Calculations on the (001) surface of W2MoSi6 (Immm) (4.8 Å film) with PBE yield a surface energy γ of 2.65 J m-2.